Computed values

HgSn4S2Te3 (space group I4/mmm) / r2SCAN+SOC / N(E) within ~0.2 eV of E_F: 0.292 states/eV per atom
rhombohedral Pb₄Mg₃S₃Se₄ (space group No. 160) / r2SCAN meta-GGA / lattice constant a: 4.050 Å / length of lattice vector c: 71.68 Å / density: 6.428 g/cc / ⟨d_NN⟩: 2.843 Å / d_min(S–first shell): 2.675 Å / distance from sulfur to the furthest atom in its first coordination sphere: 3.014 Å
rhombohedral Ni₃Fe₃Mn (space group No. 160) / SevenNet-0 (machine-learned potential) (remark: without LO-TO splitting) / highest phonon wavenumber at q = 0 (without LO–TO splitting): 342 cm-1
tetragonal PdCoTi₂ (space group No. 123) / MACE-MPA-0 (machine-learned potential) / elastic stiffness c44: 46.71 GPa / Poisson's ratio (Voigt–Reuss–Hill average): 0.372 / v_L (polycrystal): 4.919 km s⁻¹ / transverse acoustic velocity v_T in polycrystalline form: 2.222 km s⁻¹ / Debye temperature Θ_D from the average sound velocity: 306.9 K
C8O4Te2 (space group Pnnm), +1% biaxial strain in the (001) plane / rVV10 / computed E_gap: 0.63 eV
hexagonal Re (space group No. 194) / DFT (PBEsol) / V/N: 14.5 A^3/atom
monoclinic MoV₂Te₆ (space group No. 12), +1.5% uniaxial strain along [100], other dimensions held / rVV10 (remark: doubtful) / N(E) within ~0.2 eV of E_F: 0.457 states/eV per atom
rhombohedral In₂AgNi₂Co₃ (space group No. 160), on the lattice of Pd3Ni2AgIn2 / HSE06 hybrid DFT / computed E_gap: 0.00 eV
orthorhombic C₄H₁₀N₂O₂ (space group No. 62), +0.8% biaxial strain in the (100) plane / PBEsol+D3 / hole conductivity effective mass (directional harmonic mean): 3.175 m_0
monoclinic H₄ZnO₂F₂ (space group No. 12) / r2SCAN+rVV10 / V/N: 8.0 A^3/atom
triclinic BiCuS (space group No. 1) / DFT (PBEsol) / E_form: -0.14 eV atom⁻¹
CoPtF6 (space group R-3) / DFT (PBEsol) (remark: doubtful) / ⟨d_NN⟩: 1.968 Å
hexagonal Ni₇Pt (space group No. 187), -1.2% biaxial strain in the (0001) plane / HSE06 hybrid DFT / computed E_gap: 0.00 eV
rhombohedral AlErB₂O₆ (space group No. 148) / HSE06 hybrid DFT / V/N: 9.7 A^3/atom
monoclinic Al₃In₂Sc₂N₇ (space group No. 8), -2.4% uniaxial strain along [010], other dimensions held / HSE06 hybrid DFT / computed E_gap: 3.01 eV
tetragonal Ni₅Fe₄ (space group No. 139) / DFT (PBEsol) / E_form: -0.03 eV atom⁻¹